Computed values

gaseous ZrMe3 (name: trimethylzirconium) was studied in ωB97M-V//ωB97X-D3(BJ), where its Zr 4d weight in the hole orbital created by vertical ionization equals 69 %, its Zr 5s weight in the hole orbital created by vertical ionization equals 24 %, its weight of the vertical-ionisation hole orbital outside the span of the occupied free-atom shells equals 4 % and its rms radius of the orbital vacated by ionization without geometry relaxation equals 1.6 Å. gaseous Zr(NMe2)2(OH) (name: bis(dimethylamido)(hydroxo)zirconium) was studied in ωB97M-V//ωB97X-D3(BJ), where its Zr 4d weight in the hole orbital created by vertical ionization equals 64 %, its Zr 5s weight in the hole orbital created by vertical ionization equals 32 % and its rms radius of the orbital vacated by ionization without geometry relaxation equals 1.7 Å. Within ωB97M-V//ωB97X-D3(BJ), gaseous ZrCl2I (name: dichloroiodozirconium) is found to have a Zr 4d weight in the hole orbital created by vertical ionization of 73 %, a Zr 5s weight in the hole orbital created by vertical ionization of 21 %, a weight of the vertical-ionisation hole orbital outside the span of the occupied free-atom shells of 5 % and an rms radius of the orbital vacated by ionization without geometry relaxation of 1.5 Å. gaseous ZrI3 (name: zirconium triiodide) was studied in ωB97M-V//ωB97X-D3(BJ), where its Zr 4d weight in the hole orbital created by vertical ionization equals 77 %, its Zr 5s weight in the hole orbital created by vertical ionization equals 17 %, its weight of the vertical-ionisation hole orbital outside the span of the occupied free-atom shells equals 5 % and its rms radius of the orbital vacated by ionization without geometry relaxation equals 1.5 Å. Within ωB97M-V//ωB97X-D3(BJ), gaseous ZrMeCl (name: chloro(methyl)zirconium) (remark: a ground state's spin is unsure; not a one-electron transition, so may not be a spectrum's first strong band) is found to have a Zr 4d weight in the hole orbital created by vertical ionization of 91 %, a weight of the vertical-ionisation hole orbital outside the span of the occupied free-atom shells of 7 % and an rms radius of the orbital vacated by ionization without geometry relaxation of 1.4 Å. gaseous Zr(NH2)(NMe2)2 (name: amidobis(dimethylamido)zirconium) was studied in ωB97M-V//ωB97X-D3(BJ), where its Zr 4d weight in the hole orbital created by vertical ionization equals 65 %, its Zr 5s weight in the hole orbital created by vertical ionization equals 31 % and its rms radius of the orbital vacated by ionization without geometry relaxation equals 1.8 Å. Within ωB97M-V//ωB97X-D3(BJ), gaseous ZrCl2(OiPr) (name: dichloro(isopropoxo)zirconium) is found to have a Zr 4d weight in the hole orbital created by vertical ionization of 68 %, a Zr 5s weight in the hole orbital created by vertical ionization of 26 %, a weight of the vertical-ionisation hole orbital outside the span of the occupied free-atom shells of 4 % and an rms radius of the orbital vacated by ionization without geometry relaxation of 1.6 Å.